Compound; Space group; System; Functional; Remark; Result
intermediate in the aqueous cleavage of the Si-N bond of Si(OH)3-NH2 (a cluster model of silicon nitride) by HF with H3PO4; -; "3 further explicit waters, etchant at 1 mol/L, its parts already together, associative path; at this point: adduct"; B3LYP-D4/C-PCM; -; "Si–N distance to the leaving group 1.961 Å; Si–F bond distance (new bond) 1.698 Å; angle θ between the newly formed bond and the bond to the leaving group (LG) 179 deg"
wurtzite GaN; -; Os dopant on a Ga site, spin magnetic moments of 2 and 1 μB in charge states +3 and +2, respectively; HISS; such values missed their lab check; emission bandwidth at 0 K for electron capture by a center of charge +3 0.40 eV
low-density amorphous structure of InGaZnO₄ at 5.24 grams per cubic centimetre; -; "O atom (bonded to 2 In and 1 Zn; 2.39 Å from the defect) at interstitial H (charge +1; as a hydroxyl; nearest metals Ga at 2.3 Å, Zn at 2.6 Å, In at 2.6 Å, Zn at 3.1 Å and Zn at 3.4 Å)"; HSE06 on r²SCAN geometries; "such values missed their lab check; a learned potential made the glass"; ¹⁷O quadrupolar coupling constant C_Q 2.39 MHz
an O vacancy with 2 N in place of 2 O beside it near the interface of amorphous Al2O3 on amorphous In3GaZn2O8; -; 0.4 Å into the amorphous Al2O3 from interface 1; TASK; "one site in one model; shallow levels aren't counted"; "stable defect charge at EF − EV = 0, with EV that of a-In₃GaZn₂O₈ 1 e; defect charge state with the Fermi level at the conduction band edge of amorphous In₃GaZn₂O₈ 0.00 e"
clean (111) surface of platinum; -; one impact of a neutral 14.3 eV Xe atom, target at 0 K, bombarded at 45° to the normal, line of incidence 1.84 and 1.91 Å from two Pt atoms in the top surface plane, depth zero at the highest host atom, negative on the vacuum side; r²SCAN molecular dynamics; one trajectory, not a mean; projectile nearest-neighbour distance after 251.2 fs 4.56 Å
Cl/Pd(110) with 7.0 Cl atoms nm⁻² adsorbed on the originally clean surface; -; reaction Cl(g) → Cl(surface), 0.86 nm² surface cell; r²SCAN+rVV10; "this method missed its lab check; its electronic state is in doubt; r2SCAN+rVV10's magnetism here may be an artefact"; avg. reaction energy, zero to current coverage -3.31 eV
elementary step cyclo[C(C(CH)(CH₃))CHCHC(CH₂)CHCH]* + O* -> cyclo[C(C(C)(CH₃))CHCHC(CH₂)CHCH]* + OH* on the Ru(0001) surface; -; -; rev-vdW-DF2; -; "length of the breaking C-H bond in the transition state 1.49 Å; TS H···O distance (bond formation) 1.26 Å; TS imaginary mode frequency with a frozen slab (absolute value) 1571 cm^-1; q_ads(TS), net Bader charge -1.52 e; ZPE correction to the forward barrier -0.11 eV"
cubic Y₂O₃; -; N interstitial; DFT (r2SCAN); the guest may have taken a host atom's site; nearest-neighbour distance dNN of N (neighbour: Y), charge -3 2.15 Å
α-cristobalite SiO₂(101) with a single-silanol density of 4.9 nm⁻²; -; "band of the antisymmetric Hf-Cl stretch of Cl bonded to Hf (the higher in wavenumber of 2 such; one mode per cell) at the reacting site after the step Hf-O-H* + HfCl4 → Hf-O-HfCl3* + HCl (earlier: HfCl4 binds at O-H and loses Cl as HCl, then H2O replaces the grafted group's Cl with OH, releasing HCl (three times)), cell area 1.6 nm²"; rev-vdW-DF2; "not checked against measurements; the product may have lower forms; less sure, as it couples to atoms that were held"; infrared intensity per cell for polarization perpendicular to the surface 19 km/mol
a free-standing (111) film of 5 cation layers cut from polar orthorhombic (Pca21) ZrO2; -; polar axis c, with 1 × (3 O replaced by 2 N) on each face per 46 Å² cell; one-shot HSE06 on r²SCAN+rVV10 orbitals and geometries; "this method missed its lab check; it may have no barrier to the lower form; only metastable; the k-mesh can miss a band edge"; "ionization energy from the bulk VBM at the positive polar surface 7.94 eV; E_vac − E_VBM(bulk) at the negative polar surface 7.78 eV"
C1 W2; P3̄1m, trigonal; migration of the W vacancy, self-diffusion; DFT (r2SCAN); -; "ΔV_rel (ground state) -4.0 Å³; relaxation volume at the saddle point -3.3 Å³"
clean TiN(100); -; "reaction Ru(chd)(CO)3 → C9H7O3Ru* + H* (by C-H scission, on the surface's metal atoms; Ru(chd)(CO)3 = tricarbonyl(1,3-cyclohexadiene)ruthenium) at a full inhibitor layer of acetic acid (bound by AcOH → C2H3O2* + ½ H2; 5.6 per nm²), 1.78 nm² periodic slab, gas held at 10 Pa"; transition-state theory on optB88-vdW//r²SCAN+rVV10; "not checked against measurements; from a constrained structure, not a true saddle; its electronic state is in doubt; with estimated vibrations"; common logarithm of the forward reaction rate coefficient (per second, from the adsorbed state) at 250 °C -24.2